DFT results

## Ba2MnO4 (barium manganese oxide) in I4/mmm, at a temperature of 600 K
r2SCAN+U results
median v_g of heat-carrying phonons along the κ_max direction: 2.1 km s⁻¹
median heat-carrier lifetime in the most thermally conductive direction: 2.4 ps

## RbTmO2 (rubidium thulium oxide) in R-3m, at a temperature of 300 K
r2SCAN meta-GGA results
median v_g of heat-carrying phonons along the κ_max direction: 1.9 km s⁻¹
median heat-carrier lifetime in the most thermally conductive direction: 9.1 ps